First-principles data

According to DFT (r2SCAN), a $\mathrm{Au_{Cu}}$ center in orthorhombic CuSiO$_3$ (space group #51) (1 in 6) (remark: not the ground state) has a net magnetic moment of the simulation cell (spin only) of 4 μB and a largest atomic spin magnetic moment of 0.724 μB.